First-principles data

## monoclinic Ti4CO5 (C2), (1 1 -1) surface plane, slab: large
the study of adsorption in BEEF-vdW (on RPBE's structures) results
spread of the adsorption energy of H over BEEF-vdW's ensemble: 0.09 eV

## monoclinic RhNiY3 (P2_1/m), (1 0 1) surface plane, slab: large
the study of adsorption in BEEF-vdW (on RPBE's structures) results
spread of the adsorption energy of H over BEEF-vdW's ensemble: 0.12 eV

## monoclinic In3Ni2Sr3 (C2/m), (1 0 0) surface plane
the study of adsorption in BEEF-vdW (on RPBE's structures) results
spread of the adsorption energy of H over BEEF-vdW's ensemble: 0.11 eV
spread of the adsorption energy of O over BEEF-vdW's ensemble: 0.41 eV
spread of the adsorption energy of H less that of O over BEEF-vdW's ensemble: 0.32 eV

## orthorhombic In3Pd12Ta (Cmmm), (2 4 1) surface plane, slab: large
the study of adsorption in BEEF-vdW (on RPBE's structures) results
spread of the adsorption energy of H over BEEF-vdW's ensemble: 0.09 eV
spread of the adsorption energy of O over BEEF-vdW's ensemble: 0.21 eV
spread of the adsorption energy of H less that of O over BEEF-vdW's ensemble: 0.25 eV

## orthorhombic ordered FeGa0.25Al0.75 (Pmmm), (0 0 1) surface plane
the study of adsorption in BEEF-vdW (on RPBE's structures) results
spread of the adsorption energy of H over BEEF-vdW's ensemble: 0.15 eV
spread of the adsorption energy of N over BEEF-vdW's ensemble: 0.35 eV
spread of the adsorption energy of H less that of N over BEEF-vdW's ensemble: 0.31 eV

## hexagonal TaSi2, (0001) surface plane
the study of adsorption in BEEF-vdW (on RPBE's structures) results
spread of the adsorption energy of H over BEEF-vdW's ensemble: 0.18 eV
spread of the adsorption energy of CO over BEEF-vdW's ensemble: 0.11 eV
spread of the adsorption energy of H less that of CO over BEEF-vdW's ensemble: 0.17 eV

## Mo5SiB2 (I4/mcm), (001) surface
the study of adsorption in BEEF-vdW (on RPBE's structures) results
spread of the adsorption energy of H over BEEF-vdW's ensemble: 0.08 eV
spread of the adsorption energy of CO over BEEF-vdW's ensemble: 0.15 eV
spread of the adsorption energy of H less that of CO over BEEF-vdW's ensemble: 0.12 eV

## hexagonal Bi3Rh2 (P6_3/mmc), (0001) surface plane
the study of adsorption in BEEF-vdW (on RPBE's structures) results
spread of the adsorption energy of H over BEEF-vdW's ensemble: 0.08 eV
spread of the adsorption energy of OOH over BEEF-vdW's ensemble: 0.29 eV
spread of the adsorption energy of H less that of OOH over BEEF-vdW's ensemble: 0.24 eV

## orthorhombic Pd5Ti (Cmmm), (0 1 0) surface plane
the study of adsorption in BEEF-vdW (on RPBE's structures) results
spread of the adsorption energy of H over BEEF-vdW's ensemble: 0.14 eV
spread of the adsorption energy of CO over BEEF-vdW's ensemble: 0.24 eV
spread of the adsorption energy of H less that of CO over BEEF-vdW's ensemble: 0.13 eV

## Fe5Ni7 (P4/mmm), (113) surface, slab: large
the study of adsorption in BEEF-vdW (on RPBE's structures) results
spread of the adsorption energy of H over BEEF-vdW's ensemble: 0.07 eV
spread of the adsorption energy of S over BEEF-vdW's ensemble: 0.14 eV
spread of the adsorption energy of H less that of S over BEEF-vdW's ensemble: 0.13 eV

## Ni4Ta2O9 (Pbcn), (100) surface, slab: large
the study of adsorption in BEEF-vdW (on RPBE's structures) results
spread of the adsorption energy of H over BEEF-vdW's ensemble: 0.20 eV
spread of the adsorption energy of O over BEEF-vdW's ensemble: 0.44 eV
spread of the adsorption energy of H less that of O over BEEF-vdW's ensemble: 0.57 eV

## monoclinic ZnIrZr2 (P2_1/m), (1 0 0) surface plane, slab: large
the study of adsorption in BEEF-vdW (on RPBE's structures) results
spread of the adsorption energy of H over BEEF-vdW's ensemble: 0.09 eV

## trigonal Ru2ZnO6 (P321), (10-10) surface plane
the study of adsorption in BEEF-vdW (on RPBE's structures) results
spread of the adsorption energy of H over BEEF-vdW's ensemble: 0.13 eV
spread of the adsorption energy of S over BEEF-vdW's ensemble: 0.32 eV
spread of the adsorption energy of H less that of S over BEEF-vdW's ensemble: 0.25 eV

## trigonal Hf2ScN3 (P-3m1), (10-12) surface plane
the study of adsorption in BEEF-vdW (on RPBE's structures) results
spread of the adsorption energy of H over BEEF-vdW's ensemble: 0.22 eV

## Ni2Si3 (P63/mmc), (10-13) surface
the study of adsorption in BEEF-vdW (on RPBE's structures) results
spread of the adsorption energy of H over BEEF-vdW's ensemble: 0.07 eV
spread of the adsorption energy of S over BEEF-vdW's ensemble: 0.16 eV
spread of the adsorption energy of H less that of S over BEEF-vdW's ensemble: 0.21 eV

## cubic ReHf2Li (Fm-3m), (1 1 1) surface plane
the study of adsorption in BEEF-vdW (on RPBE's structures) results
spread of the adsorption energy of H over BEEF-vdW's ensemble: 0.14 eV